Calculated properties

We ran HSE06+D3(BJ)//r2SCAN+rVV10 on a 4-atom Rh cluster on bare monoclinic ZrO2(-111) (lowest form found, unreacted with the surface) (remark: the same calculation in r2SCAN+rVV10 missed its lab check) and found that its Eb/n relative to isolated gas-phase atoms (positive = bound) is 3.19 eV and its E_2 + E_2 − EN (adsorbed clusters, N the total number of atoms) is 0.76 eV. We ran ωB97M-V/C-PCM//B3LYP-D4 on the aqueous cleavage of the Si-Si bond of SiF3-SiH3 (a cluster model of silicon) by OH⁻ with N(CH3)4⁺ (3 further explicit waters, etchant at 1 mol/L, its parts already together, associative path) (remark: this method missed its lab check) and found that its Gibbs free energy of the reactant complex relative to the separated reactants at 25 °C is 34.4 kJ mol⁻¹, its relative Gibbs energy of intermediate 1 (adduct, 25 °C, separated reactants = 0) is -89.4 kJ mol⁻¹, its free energy of the second transition state (Si–Si bond breaking) with respect to the isolated reactants at 25 °C is -12.8 kJ mol⁻¹, its Gibbs energy of the 2nd intermediate with respect to the infinitely separated reactants at 25 °C (bond ruptured, new group attached to the centre) is -36.9 kJ mol⁻¹, its relative free energy of TS3 (2 H transfers, 25 °C, isolated reactants = 0) is -22.1 kJ mol⁻¹ and its ΔGPC relative to isolated reactants (T = 25 °C) is -194.5 kJ mol⁻¹. We ran HSE06-D3(BJ)//r2SCAN+rVV10 on the reaction O-Zr(MeCp)2(OMe)* + H2O → O-Zr(MeCp)2(OH)* + MeOH (co-reactant's ligand exchange; following O-H* + Zr(MeCp)2Me(OMe) → O-Zr(MeCp)2(OMe)* + CH4; the grafted Zr is bonded to one O of the surface) on α-cristobalite SiO2(101) surface with 4.9 single silanol groups/nm² (1.63 nm² cell) (remark: not checked against measurements) and found that its reactant adsorption energy (negative if bound) is -0.49 eV, its ΔE from infinitely separated reactants to infinitely separated products is -0.04 eV, its reaction energy ΔE at the best site sampled, with reactants and products at infinite separation is -0.08 eV, its energy of reaction with all products still adsorbed, relative to the isolated reactants is -0.47 eV and its gaseous product desorption energy is 0.43 eV. We ran r2SCAN with semicore states on a Zn atom (bonded to 5 O at 1.97 to 2.17 Å) in amorphous gallium-zinc oxide (1:2 Ga:Zn) (defect-free, quenched sample 3) (remark: such values missed their lab check; a learned potential made the glass) and found that its zinc-67 quadrupolar coupling C_Q is 30.1 MHz.